Computed values

Q: What does r²SCAN give for a neutral O monovacancy (V_O) (next to 1 P) in stillwellite-type strontium borophosphate (24-site supercell)?
A: The computed maximum gap around the Fermi energy is 5.234 eV and the computed electronic gap between occupied and empty levels is 5.234 eV.

Q: What does HSE give for N substituting for P (next to 1 Al and 3 Ga) in Ga3AlP4 (I212121) (1 in 16)?
A: The computed maximum gap around the Fermi energy is 1.679 eV and the computed electronic gap between occupied and empty levels is 1.679 eV.